First-principles data

Within r²SCAN, PbBe<sub>2</sub>BPO<sub>7</sub> (space group Pc) is found to have a volume per atom of 10 Å³/atom.